Computed values

rhombohedral ordered Cd₀.₈Zn₀.₂Se (R3m)
functional: LDA
remark: doubtful: it includes the strain energy of another functional's geometry
ΔEf: -0.53 eV per atom

monoclinic Ba₄SrCaO₆ (C2/m)
functional: PBEsol
remark: doubtful: two programs disagree under PBEsol
ΔEf: -2.69 eV per atom

MoCo2Al (P4/mmm)
functional: PET-OMat-S (machine-learned potential)
ΔEf: -0.29 eV per atom

rhombohedral Ti₂InN (R3m)
functional: PBEsol
ΔEf: -1.20 eV per atom

cubic Pd₂AgSn (Fm3̄m)
functional: HSE06
remark: doubtful: it includes the strain energy of another functional's geometry
ΔEf: -0.53 eV per atom

Cu3In (P63/mmc)
functional: PBEsol
ΔEf: -0.02 eV per atom

tetragonal RhIn₆ (P4/mmm)
functional: BLYP
remark: doubtful: it includes the strain energy of another functional's geometry
ΔEf: 0.00 eV per atom

Ni8B3C (P422)
functional: SCAN
remark: doubtful: it includes the strain energy of another functional's geometry
ΔEf: -0.10 eV per atom

orthorhombic Ti₂ZrNi₄Si₄ (Immm)
functional: HSE06
ΔEf: -0.89 eV per atom

cubic ordered InSb₀.₂₅P₀.₇₅ (P4̄3m)
functional: WC
remark: doubtful: it includes the strain energy of another functional's geometry
ΔEf: -0.14 eV per atom

monoclinic Zr₂Nb₂C₃ (C2/m)
functional: rVV10
remark: doubtful: it includes the strain energy of another functional's geometry
ΔEf: -0.73 eV per atom

tetragonal Hf₂NbSb (P4/mmm)
functional: LDA
remark: doubtful: it includes the strain energy of another functional's geometry
ΔEf: -0.36 eV per atom

tetragonal NiOsAl₄B₄ (P4/m)
functional: RPA@r²SCAN
ΔEf: -0.21 eV per atom

TiGe2 (P6222)
functional: rVV10
remark: doubtful: it includes the strain energy of another functional's geometry
ΔEf: -0.28 eV per atom

monoclinic ordered In₀.₅Al₀.₅Se₀.₅S₀.₅ (Cm)
functional: PBEsol
ΔEf: -0.69 eV per atom

monoclinic PtNi₆Zn₂ (C2/m)
functional: vdW-DF
remark: doubtful: it includes the strain energy of another functional's geometry
ΔEf: -0.12 eV per atom

tetragonal RuCo₂Ni₂Si₁₀ (I4/mmm)
functional: r2SCAN
ΔEf: -0.39 eV per atom

Au2AgInSb (P3m1)
functional: r²SCAN+SOC
remark: doubtful: it includes the strain energy of another functional's geometry
ΔEf: -0.05 eV per atom

monoclinic LiScTiRuO₆ (P2₁)
functional: N12
remark: doubtful: it includes the strain energy of another functional's geometry
ΔEf: -2.30 eV per atom

MgCu2SiS2TeSe (Cm)
functional: HSE06
ΔEf: -0.67 eV per atom

InPd4Sb3 (Imm2)
functional: LDA
remark: doubtful: it includes the strain energy of another functional's geometry
ΔEf: -0.47 eV per atom

cubic FrKScAgCl₆ (F4̄3m)
functional: PBEsol
ΔEf: -1.79 eV per atom

hexagonal Sr₃Ni (P6₃22)
functional: HSE06
ΔEf: 0.00 eV per atom

orthorhombic ordered BaMg₀.₂₅Zn₀.₇₅Ge (Imm2)
functional: PBEsol
ΔEf: -0.49 eV per atom

monoclinic TaSn₄S₅Se₅ (Cm), two-dimensional crystal, 1L
functional: rVV10
ΔEf: -0.39 eV per atom

ZrTeHI (R3m)
functional: rVV10
ΔEf: -0.93 eV per atom

monoclinic MoRuNi (P2₁/m)
functional: PBEsol
ΔEf: -0.06 eV per atom

Zr2Ge (I4/mcm)
functional: HSE06
remark: doubtful: it includes the strain energy of another functional's geometry
ΔEf: -0.84 eV per atom

CuGaAl (P4/nmm)
functional: optB88-vdW
remark: doubtful: it includes the strain energy of another functional's geometry
ΔEf: -0.15 eV per atom

monoclinic La₄FeOsRh₂Si₈ (Cm)
functional: MACE-MPA-0 (machine-learned potential)
ΔEf: -0.84 eV per atom

orthorhombic ScTi₅Co₆ (Immm)
functional: r²SCAN+rVV10
remark: doubtful: it includes the strain energy of another functional's geometry
ΔEf: -0.42 eV per atom

tetragonal Ba₂CaCu₂ZnO₆ (P4/mmm)
functional: r2SCAN
ΔEf: -1.99 eV per atom